DFT results

ZrRuIn(001) (space group Cmcm) (film thickness 11.0 Å) was studied in r2SCAN, where its surface energy γ equals 1.67 J/m2. The (11-20) surface of MgV4AlC2 (space group P-6m2) (4.4 Å film) was studied in r2SCAN+D3(BJ), where its surface energy γ equals 2.94 J/m2. The (010) surface of Lu2Pt (space group Pnma) (9.2 Å film) was studied in N12 (remark: doubtful: it includes the strain energy of another functional's geometry), where its surface energy γ equals 1.29 J/m2. Within HSE06, the (100) surface of Ta8Pd (space group I4/mmm) (19.3 Å film) (remark: doubtful: it includes the strain energy of another functional's geometry) is found to have a surface energy γ of 3.36 J/m2.